DFT results

At the evGW0@r2SCAN level, ZnCdMg$_2$TeSe$_3$ [Pmm2] shows a computed band gap of 2.85 eV.

According to HSE06, In$_2$ZnSiO$_6$ [R3] has a computed band gap of 3.65 eV.

According to HSE06, RuIrW$_2$ [P4/mmm] has a computed band gap of 0.00 eV.

According to WC, GaCo$_2$Sc$_3$ [P4/mmm] (uniaxially strained by -3.6% along [001], zero transverse strain) has a computed band gap of 0.00 eV.